Q: What does DD-r²SCAN give for a germanium-site vacancy next to silicon at the germanium position (V(Ge)–Si(Ge)) in rutile GeO2 in P4_2/mnm (ground-state configuration in each charge state) (remark: not checked against measurements)?
A: The E(2-/3-) - E_VBM is 2.51 eV, the pressure coefficient of the (-2/-3) charge transition level with respect to the valence band edge is 8 meV/GPa and the shift per unit pressure of the (-2/-3) trap depth measured from the conduction band edge, E_C − E_T is 44 meV/GPa.